## gaseous AsCl2(SMe), name: dichloro(methanethiolato)arsine
binary-encounter-Bethe (BEB) theory on Hartree-Fock orbitals with an ωB97M-V threshold results
remark: not checked against measurements
total electron-impact ionization cross section at 10 eV: 0.0803 Å²
total electron-impact ionization cross section at 12 eV: 0.672 Å²
total electron-impact ionization cross section at 15 eV: 2.51 Å²
total electron-impact ionization cross section at 20 eV: 6.36 Å²
total electron-impact ionization cross section at 30 eV: 11.5 Å²
total electron-impact ionization cross section at 50 eV: 15.4 Å²